{"compound": "(11-20) In2Ga2PSb3 surface", "space_group": "P3m1, trigonal", "system": "4.3 Å film", "method": "r2SCAN+D3(BJ)-ATM", "E_vac − E_CBM [eV]": 3.71}